{"formula": "cubic Ce2Y2O7", "sg": "No. 227", "xc": "r2SCAN+rVV10", "net magnetization [Bohr magnetons per atom]": 0.00}
{"formula": "PtZn3", "sg": "I4/mmm", "xc": "r2SCAN", "shear modulus [GPa]": 53, "E-modulus [GPa]": 143}